Calculated properties

With PET-OMat-S (machine-learned potential), we obtain for Cr5FeSe3Te3 [P3m1] ((0001)-plane biaxial strain: -1.5%) a volume of 21 Å³ per atom.